First-principles data

triclinic YAu4P2F (P1, #1) by r2SCAN+rVV10 => energy of formation -0.99 eV per atom
orthorhombic HfTi5Cr6Ge6 (Amm2, #38) by DFT (r2SCAN) => energy of formation -0.44 eV per atom
orthorhombic Ti5O8 (Cmcm, #63) by r2SCAN+U => energy of formation -3.19 eV per atom
monoclinic GdGaO2 (C2/m, #12) by DFT (r2SCAN) => energy of formation -2.73 eV per atom
orthorhombic Ga3Ge2 (Cmmm, #65) by DFT (r2SCAN) => energy of formation 0.19 eV per atom
tetragonal Ti2WO6 (P-421m, #113) by r2SCAN+U => energy of formation -2.85 eV per atom
monoclinic ArSe2 (P21, #4) by r2SCAN+rVV10 => energy of formation -0.03 eV per atom
orthorhombic La2Ge2VN5 (Cmc21, #36), no spin by DFT (r2SCAN) => energy of formation -0.93 eV per atom